Simulation summary

AcCd2Zn2 [#139]
functional: DFT-r2SCAN
K_0: 62 GPa

Rb2Cu3Se3 [#63]
functional: r2SCAN+rVV10
magnetization M: 0.0 Bohr magnetons per atom

VGe2 [I4/mmm]
functional: DFT-r2SCAN
ΔH_f: -0.1 eV/atom

ZnCo2O4 [#227]
functional: DFT-r2SCAN
fully quasi-harmonic mean linear thermal expansivity at T = 300 K computed with r2SCAN: 5.0 ppm/K
r²SCAN fraction of the positive part of CTE(300 K) compensated by modes with γ_i < 0: 1 %
ratio of lattice thermal conductivity to coefficient of linear thermal expansion at 300 K (r2SCAN): 11.78 MW/m

AgCd3 [#221]
functional: DFT-r2SCAN
mass density: 9.31 g/cm^3
decomposition energy (negative if stable): 37 meV/atom
cohesive energy: 1.53 eV/atom
DOS(E_F): 0.31 per eV per atom

CuAu-ordered In0.5Al0.5As [#115], (001) face
functional: r2SCAN+rVV10
surface energy σ: 1.0 J/m^2

CaFe2O4-type SrY2O4
functional: r2SCAN+rVV10
mass density: 5.40 g/cm^3
decomposition energy (negative if stable): -20 meV/atom
cohesive energy: 6.84 eV/atom
measured: density 5.28 g/cm³ (ceramic, 298 K, bulk density of sintered sample, 98.8% dense)

La2AuSi3 [#187], spin-orbit: if heavy
functional: Eliashberg theory (on r2SCAN's linear response, with PBEsol's spin-orbit correction)
isotropic Migdal–Eliashberg critical temperature: 4.6 K
superconducting transition temperature from anisotropic Eliashberg theory in r2SCAN, including any correction for spin-orbit coupling: 6.2 K
electron-phonon coupling constant λ: 0.67
logarithmic moment ω_log of the Eliashberg spectral function at the r2SCAN level, after any spin-orbit correction: 19.0 meV
electronic heat capacity coefficient calculated with r2SCAN, after any correction for spin-orbit interaction: 13.26 mJ/(mol K²)
clean-limit London penetration depth (r2SCAN, with any spin-orbit correction): 66 nm

Ca6Ta7N14 [#2], (12-2) face
functional: DFT-r2SCAN
surface energy σ: 1.0 J/m^2

LiAl2NbN4 [#10]
functional: r2SCAN with spin-orbit coupling
signed inversion gap at the r2SCAN level (positive if normal, negative if inverted): -0.18 eV

CuTi3S6 [R-3], (0001) surface, another cut
functional: DFT-r2SCAN
surface energy σ: 0.3 J/m^2

AlAsO4 [Cmcm]
functional: DFT-r2SCAN
lattice thermal conductivity along the most conductive direction at 300 K (BTE, r2SCAN): 22.02 W/m-K

ordered Ba0.2Ca0.8Se [#166]
functional: DFT-HSE06
computed minimum direct band gap: 3.45 eV

Fe5Co3 [#229]
functional: DFT-r2SCAN
mass density: 8.30 g/cm^3
decomposition energy (negative if stable): -1 meV/atom
cohesive energy: 4.87 eV/atom
DOS(E_F): 0.24 per eV per atom

RuTe2 [P-31m], temperature: 300
functional: DFT-r2SCAN
lattice thermal conductivity along the most conductive direction at 300 K (BTE, r2SCAN): 10.47 W/m-K
mean κ_lat at 300 K with no phonon–isotope scattering (r2SCAN phonon BTE): 9.48 W/m-K
fractional four-phonon contribution to the inverse lifetime of heat-carrying phonons at 300 K from Boltzmann transport theory at the r2SCAN level: 5.4 %
MFP below which phonons contribute 50% of κ_lat at 300 K (r²SCAN, BTE): 39.8 nm
κ_L along a at 300 K (BTE, r2SCAN): 8.02 W/m-K
b-axis lattice thermal conductivity at 300 K from the Boltzmann transport equation with r2SCAN: 8.02 W/m-K

HfCl2 [#194], temperature: 300
functional: Boltzmann equation in the hybrid HSE06+D3
average κ_L at 300 K (HSE06, BTE): 50.73 W/m-K
lattice contribution to the thermal conductivity at 300 K, minimized over direction (Boltzmann equation, HSE06 hybrid functional): 2.58 W/m-K
ratio of largest to smallest principal lattice thermal conductivity at 300 K from the phonon Boltzmann equation at the HSE06 level: 28.99
HSE06-BTE average phonon linewidth normalized by frequency at 300 K: 0.28 %
relative weight of the Wigner coherence term in κ_lat at 300 K (BTE with the HSE06 hybrid functional): 0.10 %

PdBr2 [#62]
functional: Boltzmann equation in r2SCAN+rVV10
remark: relaxed again to a volume 9% smaller than its try's
off-diagonal share of the lattice thermal conductivity at 300 K from r2SCAN Boltzmann transport: 3.58 %
lattice thermal conductivity anisotropy ratio κ_max/κ_min at 300 K (BTE, r2SCAN): 6.74
smallest principal value of the lattice thermal conductivity tensor at 300 K from the Boltzmann transport equation with r²SCAN: 0.61 W/m-K
r2SCAN BTE mode-averaged phonon linewidth normalized by frequency at 300 K: 1.78 %
r2SCAN BTE lattice thermal conductivity at 300 K, averaged over x, y and z: 1.86 W/m-K

RbCu2TaTe4 [#28], temperature: 300, bands: hse06, carriers: electrons, doping: 19
functional: strained cells' levels (r2SCAN, without spin-orbit coupling)
electron deformation potential: 1.4 eV

FeRh2O4 [I41/amd], double counting: following, bands: pbesol, kelvin: 600, wavelength: 633
functional: PBEsol+DMFT at 600 K with no U on the anions, paramagnetic, at long wavelengths
static electronic refractive index (DFT+DMFT): 3.01

Ga4OSe4 [#164]
functional: DFT-r2SCAN
mass density: 4.64 g/cm^3
decomposition energy (negative if stable): 58 meV/atom
cohesive energy: 3.60 eV/atom

CsFeF6 [#148], (11-20) face
functional: r2SCAN+U
surface energy σ: 0.1 J/m^2

Pb4Sn2TaAsO13 [#4], temperature: 500
functional: DFT-r2SCAN
κ_L along c at 500 K (r2SCAN-BTE): 1.08 W/m-K

CoPt8 [#139], double counting: fixed, bands: r2scan, kelvin: 600
functional: r2SCAN+DMFT at 600 K with a fixed double counting
remark: with mostly assumed scattering
paramagnetic-state power factor at 600 K from dynamical mean-field theory: 0.0 μW/(cm K²)
paramagnetic DMFT electronic thermal conductivity at 600 K: 73.9 W/m-K

CaMgAu4 [#216]
functional: DFT-r2SCAN
atomic volume: 20 Å3/atom